First-principles data

| crystal | space group | system | method | remark | surface energy σ [J/m²] | expt. |
|---|---|---|---|---|---|---|
| NbRu2Al | Fm-3m | (110) surface, 8.7 Å film | PW91 | doubtful: it includes the strain energy of another functional's geometry | 2.5 | - |
| tetragonal BaCuSbF(100) slab | P4/nmm | 9.0 Å film | PBEsol+D3(BJ) | doubtful: it includes the strain energy of another functional's geometry | 1.0 | - |
| monoclinic SiO2 (silicon(IV) oxide) | Cc | (010) facet, 12.8 Å film | LDA | - | 2.0 | SiO2 (phase not stated): mean surface energy = 0.3 J/m² |
| tetragonal YSc2InN4 (yttrium scandium indium nitride) | I4/mmm | (100) facet, 9.3 Å film | PET-MAD-S 1.6 (machine-learned potential) | - | 1.1 | - |
| orthorhombic PdSn4 intermetallic | Ccce | (110) facet, 8.6 Å film | GGA-PBEsol | - | 0.7 | - |
| trigonal MgZnPI(11-20) slab | P3m1 | 4.3 Å film | MACE-MPA-0+D3(BJ) (machine-learned potential) | - | 0.4 | - |
| wurtzite InSb | P63mc | (10-10) surface, 16.1 Å film | GGA-PBE | - | 0.3 | - |
| monoclinic LiAgF4 (lithium silver fluoride) | P2_1/c | (001) facet, 8.1 Å film | r²SCAN | - | 0.3 | - |
| B1 caesium iodide(110) slab | - | 13.5 Å film | PBE+D3(BJ) | doubtful: it includes the strain energy of another functional's geometry | 0.2 | - |
| monoclinic Ag2CuSn intermetallic | P2_1/m | (010) facet, 4.5 Å film | LDA | doubtful: it includes the strain energy of another functional's geometry | 1.2 | - |
| monoclinic ZnSnO3 (zinc tin trioxide) | C2/m | (001) facet, 5.9 Å film | rigid-ion Morse (force field) | - | 1.1 | - |
| Zr2NiZnAl2 | C2/m | (010) surface, 5.7 Å film | PET-OMat-S (machine-learned potential) | - | 1.7 | - |
| ilmenite sodium metaantimonate(10-11) slab | R-3 | 9.0 Å film | PBE+D3(BJ) | doubtful: it includes the strain energy of another functional's geometry | 1.2 | - |
| FeSi-type PdAl(001) slab | - | 9.8 Å film | GGA-PBE | - | 1.4 | - |
| orthorhombic HfTiSi4 (hafnium titanium silicide) | F222 | (110) facet, 8.5 Å film | MACE-MPA-0 (machine-learned potential) | - | 2.0 | - |
| L11 NiCu(10-10) slab | - | 4.9 Å film | SevenNet-0 (machine-learned potential) | - | 1.7 | - |
| hexagonal zinc(II) sulfide(10-10) slab | - | 6.6 Å film | LDA | doubtful: it includes the strain energy of another functional's geometry | 0.7 | - |
| La2WO6 | R-3 | (11-20) surface, 12.8 Å film | r²SCAN | doubtful: it includes the strain energy of another functional's geometry | 0.7 | - |
| half-Heusler ScAuSn | F-43m | (110) surface, 6.8 Å film | GGA-PBE | doubtful: it includes the strain energy of another functional's geometry | 1.2 | - |
| orthorhombic TiW intermetallic | Cmmm | (010) facet, 9.1 Å film | optB88-vdW | doubtful: it includes the strain energy of another functional's geometry | 2.6 | - |
| orthorhombic Mo2AsP(100) slab | Pmn2_1 | 5.0 Å film | LDA | doubtful: it includes the strain energy of another functional's geometry | 2.1 | - |
| trigonal NiCuIn intermetallic | P3m1 | (11-20) facet, 4.3 Å film | LDA | doubtful: it includes the strain energy of another functional's geometry | 1.5 | - |
| cubic aluminium nitride(110) slab | F-43m | 15.6 Å film | LDA | doubtful: it includes the strain energy of another functional's geometry | 2.5 | - |
| perovskite barium zirconium trisulfide(100) slab | Pnma | 14.2 Å film | PET-OMat-S (machine-learned potential) | - | 0.4 | - |